lithium silver tantalum oxide (LiAgTa₂O₆) in R3, point defect V(Ta)× (site 2 of 2), supercell size: 40 atoms, reference: pure elements | DFT-PBE (remark: doubtful: it includes the strain energy of another functional's geometry) | formation enthalpy 12.95 eV
half-Heusler MgCuBi, point defect V(Bi)×, supercell size: 24 atoms, reference: pure elements | DFT-PBEsol | formation enthalpy 2.46 eV
corundum V₂O₃ in R-3c, point defect Vac(V)×, oxygen-rich, 40 atoms/cell | DFT-PBEsol | formation enthalpy -3.69 eV
MgGaAlO4 in Imma, neutral Mg vacancy, 28-atom cell, from the pure elements | PBE+D3(BJ) (remark: doubtful: it includes the strain energy of another functional's geometry) | formation enthalpy 9.09 eV
magnesium hafnium zirconium oxide (Mg₄HfZrO₈) in C2/m, point defect Hf(Mg)× (6-fold site), supercell size: 28 atoms, reference: pure elements | DFT-r2SCAN (remark: doubtful) | formation enthalpy 1.73 eV
Na-Cd-Sn compound Na₂CdSn in P6₃/mmc, point defect V(Na)×, supercell size: 32 atoms, reference: pure elements | DFT-PBE (remark: doubtful: it includes the strain energy of another functional's geometry) | formation enthalpy 0.43 eV
Zr4Al3 in Cmmm, neutral Zr vacancy (8-fold site), 28-atom cell, Al-rich | DFT (LDA) (remark: doubtful: it includes the strain energy of another functional's geometry) | formation enthalpy 2.11 eV
hafnium tin oxide (HfSnO₄) in Cmmm, point defect V(O)× (next to 1 Hf and 2 Sn), supercell size: 24 atoms, reference: pure elements | DFT (LDA) | formation enthalpy 4.94 eV
cubic Laves phase NaPt₂, point defect Oᵢ×, platinum-rich, 24 atoms/cell | rSCAN (remark: doubtful: it includes the strain energy of another functional's geometry) | formation enthalpy 0.42 eV
β-Li₃Sb, point defect V(Li)× (next to 8 Li), lithium-rich, 64 atoms/cell | MACE-MPA-0 (machine-learned potential) | formation enthalpy 0.43 eV
CsCl-type LiHg in Pm-3m, point defect Hᵢ×, mercury-rich, 32 atoms/cell | AM05 | formation enthalpy 0.59 eV
zirconium chloride (ZrCl₃) in P6₃/mcm, point defect V(Cl)×, zirconium-rich, 24 atoms/cell | DFT (LDA) (remark: doubtful: it includes the strain energy of another functional's geometry) | formation enthalpy 1.88 eV
ordered In₀.₅Ga₀.₅N in R3m, point defect V(N)× (next to 3 Ga and 1 In), supercell size: 28 atoms, reference: pure elements | DFT-PBEsol | formation enthalpy 2.53 eV
hafnium zirconium titanium nitride (HfZrTiN₃) in P3m1, point defect V(Hf)×, supercell size: 24 atoms, reference: pure elements | PW91 (remark: doubtful: it includes the strain energy of another functional's geometry) | formation enthalpy 2.56 eV
ordered In₀.₂₅Ga₀.₇₅Se in P3m1, point defect Inᵢ×, supercell size: 32 atoms, reference: pure elements | MACE-MPA-0+D3(BJ) (machine-learned potential) | formation enthalpy 0.88 eV
ScInSi₂O₇ in C2, point defect V(O)× (site 4 of 4), supercell size: 33 atoms, reference: pure elements | DFT-PBEsol | formation enthalpy 5.33 eV